First-principles data

TlMo6Se8 (R-3), r2SCAN structure / r2SCAN + Boltzmann transport with a constant relaxation time (remark: this method missed its lab check on Hall coefficients for a constant mean free path; a component's sign depends on the scattering that is assumed) / weak-field ordinary Hall coefficient at 295 K with the magnetic field along the a axis: 8.12 ×10⁻¹⁰ m³/C / 295 K low-field ordinary Hall coefficient (B along c, electrons negative, holes positive): 10.3 ×10⁻¹⁰ m³/C / directional mean of the ordinary Hall coefficient for ωcτ ≪ 1 at 295 K (RH < 0 for electrons): 8.86 ×10⁻¹⁰ m³/C
Mg3Au (#194), crystal structure from r2SCAN / r2SCAN + SOC + Boltzmann transport with a constant relaxation time (remark: the same calculation in r2SCAN missed its lab check on Hall coefficients for a constant mean free path) / weak-field ordinary Hall coefficient at 295 K with the magnetic field along the a axis: 1.87 ×10⁻¹⁰ m³/C / 295 K low-field ordinary Hall coefficient (B along c, electrons negative, holes positive): 2.20 ×10⁻¹⁰ m³/C / directional mean of the ordinary Hall coefficient for ωcτ ≪ 1 at 295 K (RH < 0 for electrons): 1.98 ×10⁻¹⁰ m³/C
SnMo6S8 Chevrel phase, crystal structure from r2SCAN / r2SCAN + Boltzmann transport with a constant mean free path (remark: this method missed its lab check; the mean Hall coefficient's sign depends on the scattering that is assumed; the bands' parts of the mean Hall coefficient nearly cancel, so unequal scattering could change even its sign) / weak-field ordinary Hall coefficient at 295 K with the magnetic field along the a axis: 0.058 ×10⁻¹⁰ m³/C / 295 K low-field ordinary Hall coefficient (B along c, electrons negative, holes positive): 3.29 ×10⁻¹⁰ m³/C / directional mean of the ordinary Hall coefficient for ωcτ ≪ 1 at 295 K (RH < 0 for electrons): 1.13 ×10⁻¹⁰ m³/C
Pt5SiSb (P4/mmm), r2SCAN structure / r2SCAN + SOC + Boltzmann transport with a constant relaxation time (remark: the same calculation in r2SCAN missed its lab check on Hall coefficients for a constant mean free path) / weak-field ordinary Hall coefficient at 295 K with the magnetic field along the a axis: -2.98 ×10⁻¹⁰ m³/C / 295 K low-field ordinary Hall coefficient (B along c, electrons negative, holes positive): 2.34 ×10⁻¹⁰ m³/C / directional mean of the ordinary Hall coefficient for ωcτ ≪ 1 at 295 K (RH < 0 for electrons): -1.21 ×10⁻¹⁰ m³/C